Computed values

* triclinic KZn₂(HPO₄)(PO₄) [No. 2]: r2SCAN main component Vzz of the EFG tensor at K -1.53 ×10²¹ V/m², ηQ(K) 0.64, magnitude of CQ(K) 2.22 MHz, position of the highest-frequency peak in the potassium NQR spectrum 1.19 MHz, main component Vzz of the EFG tensor at H 2.67 ×10²¹ V/m², ηQ(H) 0.13
* monoclinic Rh₄InSb₃ [No. 6]: r2SCAN main component Vzz of the EFG tensor at In 6.18 ×10²¹ V/m², ηQ(In) 0.72, magnitude of CQ(In) 115 MHz, position of the highest-frequency peak in the indium NQR spectrum 18.4 MHz
* KNa3Th2Te6 [C2/m]: r2SCAN+rVV10 main component Vzz of the EFG tensor at K 0.99 ×10²¹ V/m², ηQ(K) 0.69, magnitude of CQ(K) 1.44 MHz, position of the highest-frequency peak in the potassium NQR spectrum 0.775 MHz, main component Vzz of the EFG tensor at Th -8.64 ×10²¹ V/m², ηQ(Th) 0.74
* monoclinic CaLa₂ScSe₄ [No. 10]: r2SCAN+rVV10 main component Vzz of the EFG tensor at Ca 0.31 ×10²¹ V/m², ηQ(Ca) 0.49, magnitude of CQ(Ca) 0.310 MHz, position of the highest-frequency peak in the calcium NQR spectrum 0.065 MHz, main component Vzz of the EFG tensor at Sc -0.23 ×10²¹ V/m², ηQ(Sc) 0.49
* tetragonal RhPtIn₂ [No. 123]: r2SCAN main component Vzz of the EFG tensor at Rh 1.82 ×10²¹ V/m², ηQ(Rh) 0.00, main component Vzz of the EFG tensor at In -4.71 ×10²¹ V/m², ηQ(In) 0.48, magnitude of CQ(In) 87.9 MHz, position of the highest-frequency peak in the indium NQR spectrum 14.4 MHz
* cubic Cs₄PaU₃S₁₂ [No. 229]: r2SCAN+rVV10 main component Vzz of the EFG tensor at Cs 0.33 ×10²¹ V/m², ηQ(Cs) 0.00, magnitude of CQ(Cs) 0.028 MHz, position of the highest-frequency peak in the cesium NQR spectrum 0.006 MHz, main component Vzz of the EFG tensor at Pa 0.00 ×10²¹ V/m²
* orthorhombic CaLaPtZn [No. 38]: r2SCAN main component Vzz of the EFG tensor at Ca 1.25 ×10²¹ V/m², ηQ(Ca) 0.85, magnitude of CQ(Ca) 1.23 MHz, position of the highest-frequency peak in the calcium NQR spectrum 0.244 MHz, main component Vzz of the EFG tensor at La -5.43 ×10²¹ V/m², ηQ(La) 0.56
* trigonal Th₂N₂S [No. 164]: r2SCAN main component Vzz of the EFG tensor at Th 10.9 ×10²¹ V/m², ηQ(Th) 0.00, magnitude of CQ(Th) 823 MHz, position of the highest-frequency peak in the thorium NQR spectrum 247 MHz, main component Vzz of the EFG tensor at N -0.50 ×10²¹ V/m², ηQ(N) 0.00
* CaRh6Sn6 [Immm]: r2SCAN main component Vzz of the EFG tensor at Ca -1.93 ×10²¹ V/m², ηQ(Ca) 0.02, magnitude of CQ(Ca) 1.91 MHz, position of the highest-frequency peak in the calcium NQR spectrum 0.409 MHz
* Co6AlSi [P4/mmm]: r2SCAN main component Vzz of the EFG tensor at Al -0.15 ×10²¹ V/m², ηQ(Al) 0.00, magnitude of CQ(Al) 0.544 MHz, position of the highest-frequency peak in the aluminum NQR spectrum 0.163 MHz, main component Vzz of the EFG tensor at Si 0.23 ×10²¹ V/m², ηQ(Si) 0.00
* monoclinic Ca₃Cu₃Zn [No. 12]: r2SCAN main component Vzz of the EFG tensor at Zn 1.49 ×10²¹ V/m², ηQ(Zn) 0.10, magnitude of CQ(Zn) 4.39 MHz, position of the highest-frequency peak in the zinc NQR spectrum 1.31 MHz
* hexagonal HfCrSi [No. 189]: r2SCAN main component Vzz of the EFG tensor at Hf -5.76 ×10²¹ V/m², ηQ(Hf) 0.09, magnitude of CQ(Hf) 470 MHz, position of the highest-frequency peak in the hafnium NQR spectrum 101 MHz, main component Vzz of the EFG tensor at Cr 2.03 ×10²¹ V/m², ηQ(Cr) 0.31